| crystal | symmetry | method | remark | result |
|---|---|---|---|---|
| Lu₂Hf₂O₇ | #12 | r²SCAN | - | direction-averaged hole mass m_h (harmonic mean) 1.752 m0 |
| Na₂TiSe₃ | #44 | optB88-vdW | doubtful | direction-averaged hole mass m_h (harmonic mean) 1.060 m0 |
| GaNbO₄ | #216 | BEEF-vdW | doubtful | direction-averaged hole mass m_h (harmonic mean) 3.821 m0 |
| Si3GeS6Se2 | P1 | HSE06+D3(BJ) | - | direction-averaged hole mass m_h (harmonic mean) 1.434 m0; isotropic shear modulus μ (Hill approximation) 7.78 GPa; E_VRH 20.47 GPa; maximum zone-centre phonon frequency ω_max of the modelled cell 611.0 cm-1; E_mix (ref. Si₂S₃Se and Ge₂S₃Se, both Cm) 2.405 meV/atom; Poisson's ratio (Hill) 0.315 |
| Ba₃Al₃Ge₂SbO₁₄ | #150 | r²SCAN-L | doubtful | direction-averaged hole mass m_h (harmonic mean) 4.284 m0 |
| CuPF6 | Fm-3m | r²SCAN | doubtful | direction-averaged hole mass m_h (harmonic mean) 6.623 m0 |
| NaRhTe₂ | #164 | SCAN+rVV10 | - | direction-averaged hole mass m_h (harmonic mean) 0.535 m0 |
| PbCdSSe | P3m1 | mBJ | - | direction-averaged hole mass m_h (harmonic mean) 1.079 m0 |
| Cs3Ag2Cl2Br3 | I4/mmm | r²SCAN+D4 | - | direction-averaged hole mass m_h (harmonic mean) 1.410 m0 |
| AlBN2 | P-4m2 | GGA-PBEsol | doubtful | direction-averaged hole mass m_h (harmonic mean) 0.710 m0 |
| Sc₄YAl₃N₈ | #160 | r²SCAN+D3(BJ) | - | direction-averaged hole mass m_h (harmonic mean) 0.445 m0 |
| ordered Mg₀.₂₅Zn₀.₇₅Se | #215 | GLLB-SC | - | direction-averaged hole mass m_h (harmonic mean) 0.345 m0 |
| AlPGeS | #156 | rVV10 | - | direction-averaged hole mass m_h (harmonic mean) 0.367 m0; isotropic shear modulus μ (Hill approximation) 22.74 GPa; E_VRH 56.78 GPa; c11 124.2 GPa; c12 28.26 GPa |
| CaLa₂SnO₆ | #146 | r²SCAN | - | direction-averaged hole mass m_h (harmonic mean) 1.433 m0 |
| Cs3KAg2P2 | Pm | SOGGA11 | - | direction-averaged hole mass m_h (harmonic mean) 2.155 m0 |
| MgCd2WO6 | R3 | AM05 | - | direction-averaged hole mass m_h (harmonic mean) 2.379 m0 |
| HgZn₃SeTe₃ | #160 | r²SCAN+D3(BJ)-ATM | - | direction-averaged hole mass m_h (harmonic mean) 0.152 m0 |
| RbKCa₂Sb₂ | #99 | rSCAN | doubtful | direction-averaged hole mass m_h (harmonic mean) 2.414 m0 |
| CsMg₄P₂As | #123 | GGA-PBEsol | - | direction-averaged hole mass m_h (harmonic mean) 1.300 m0; isotropic shear modulus μ (Hill approximation) 19.24 GPa; E_VRH 47.51 GPa; c11 84.16 GPa; c12 14.49 GPa |
| Sr₂Si₂AsP₃ | #5 | GGA-PBEsol | - | direction-averaged hole mass m_h (harmonic mean) 0.345 m0; isotropic shear modulus μ (Hill approximation) 25.24 GPa; E_VRH 65.82 GPa; maximum zone-centre phonon frequency ω_max of the modelled cell 483.5 cm-1; E_mix (ref. SrSiAs₂ and SrSiP₂, both I4̄2d) 1.906 meV/atom; Poisson's ratio (Hill) 0.304 |
| Ga2AlN2P | Imm2 | r²SCAN+D4 | - | direction-averaged hole mass m_h (harmonic mean) 0.437 m0 |
| SrCdO2 | P3121 | r²SCAN | doubtful | direction-averaged hole mass m_h (harmonic mean) 4.138 m0 |
| Na₂ThBr₃Cl₃ | #157 | r²SCAN+D3(BJ)-ATM | doubtful | direction-averaged hole mass m_h (harmonic mean) 2.499 m0 |
| Mg₄SiGeO₈ | #216 | r²SCAN | - | direction-averaged hole mass m_h (harmonic mean) 2.122 m0; maximum zone-centre phonon frequency ω_max of the modelled cell 804.8 cm-1; E_mix (ref. Mg₂SiO₄ and Mg₂GeO₄, both Fd3̄m) 4.928 meV/atom |